First-principles data

crystal & symmetry & system & functional & remark & N(E) within ~0.2 eV of E$_F$ [states/eV per atom] \\
\hline
Mg2Cu & P-3m1 & on the lattice of Al2Cu & r2SCAN+D3(BJ) & - & 0.293 \\
RuIr & P$\bar{3}$m1 & -3% (0001) biaxial strain & WC & doubtful: the average over energy may be far from the value at the Fermi level itself, and can even change the other way & 0.899 \\